InSb (F-43m) with Ca on 3.12% of the In sites (4.5×10²⁰ cm⁻³), periodic array of neutral dopants, at the undoped r2SCAN+rVV10 lattice; r2SCAN meta-GGA (remark: not checked against measurements); difference in Fermi level depth in the valence band (with SOC minus without, undoped host, rigid bands, equal hole count) 0.161 eV
InSb (F-43m) with Sn on 1.56% of the In sites (2.3×10²⁰ cm⁻³), periodic array of neutral dopants, at the undoped r2SCAN+rVV10 lattice; r2SCAN meta-GGA (remark: not checked against measurements); SOC-induced change in E_F − E_CBM (undoped host, rigid-band approximation, same electron concentration) -0.123 eV
tantalum-doped α-Ga₂O₃ (R-3c), 6.25% Ga-site substitution, 2.6×10²¹ cm⁻³, periodically doped with neutral impurities, r2SCAN cell parameters from before doping; r2SCAN meta-GGA (remark: not checked against measurements; dopant states pin the Fermi level, so the carrier count is an estimate); SOC-induced change in E_F − E_CBM (undoped host, rigid-band approximation, same electron concentration) 0.000 eV
InSb (F-43m) with Se on 3.12% of the Sb sites (4.5×10²⁰ cm⁻³), periodic array of neutral dopants, at the undoped r2SCAN+rVV10 lattice; r2SCAN meta-GGA (remark: not checked against measurements); SOC-induced change in E_F − E_CBM (undoped host, rigid-band approximation, same electron concentration) -0.122 eV
SiGe (F-43m) with V on 3.12% of the Ge sites (7.3×10²⁰ cm⁻³), ordered alloy, periodic array of neutral dopants, at the undoped r2SCAN lattice; r2SCAN meta-GGA (remark: not checked against measurements); difference in Fermi level depth in the valence band (with SOC minus without, undoped host, rigid bands, equal hole count) 0.055 eV
I-doped 2H-MoSe₂ (P63/mmc, 6.25% of Se sites substituted, 2.0×10²¹ cm⁻³), bulk layered phase, periodic dopants (q = 0), cell fixed to the undoped r2SCAN+rVV10 lattice; r2SCAN on r2SCAN+rVV10 geometries (remark: not checked against measurements); SOC-induced change in E_F − E_CBM (undoped host, rigid-band approximation, same electron concentration) -0.002 eV
MgZnO2 (Pmc21) with Mo on 3.12% of the Mg sites (6.6×10²⁰ cm⁻³), ordered alloy, periodic array of neutral dopants, at the undoped r2SCAN lattice, site symmetry 1; r2SCAN meta-GGA (remark: not checked against measurements; another form is close in energy, and other methods may prefer it); SOC-induced change in E_F − E_CBM (undoped host, rigid-band approximation, same electron concentration) 0.000 eV
Cd-doped InSb (F-43m, 2.3×10²⁰ cm⁻³, 1.56% of In sites substituted), periodic impurities in the neutral charge state, lattice vectors from r2SCAN+rVV10 before doping; r2SCAN meta-GGA (remark: not checked against measurements); difference in Fermi level depth in the valence band (with SOC minus without, undoped host, rigid bands, equal hole count) 0.124 eV
cubic SrTiO₃ (Pm-3m) with a 12.5% W fraction on the Ti sublattice (2.1×10²¹ cm⁻³), periodically doped with neutral impurities, r2SCAN cell parameters from before doping; r2SCAN meta-GGA (remark: not checked against measurements); SOC-induced change in E_F − E_CBM (undoped host, rigid-band approximation, same electron concentration) 0.009 eV
InAlP2 (P-4m2) with Mg on 6.25% of the Al sites (6.8×10²⁰ cm⁻³), ordered alloy, periodic array of neutral dopants, at the undoped r2SCAN lattice; r2SCAN meta-GGA (remark: not checked against measurements); difference in Fermi level depth in the valence band (with SOC minus without, undoped host, rigid bands, equal hole count) 0.025 eV
BP (F-43m) with Ge on 6.25% of the B sites (2.7×10²¹ cm⁻³), periodic array of neutral dopants, at the undoped r2SCAN lattice; r2SCAN meta-GGA (remark: not checked against measurements); SOC-induced change in E_F − E_CBM (undoped host, rigid-band approximation, same electron concentration) 0.000 eV
AlP (F-43m) with Be on 1.56% of the Al sites (3.8×10²⁰ cm⁻³), periodic array of neutral dopants, at the undoped r2SCAN lattice; r2SCAN meta-GGA (remark: not checked against measurements); difference in Fermi level depth in the valence band (with SOC minus without, undoped host, rigid bands, equal hole count) 0.019 eV